DFT results

We ran SCAN on orthorhombic AsO12P2Y3 in C222 (remark: doubtful: it includes the strain energy of another functional's geometry) and found that its energy of mixing ΔE_mix (reference states: YPO4 and YAsO4, both in space group P6222) is 1.635 meV per atom.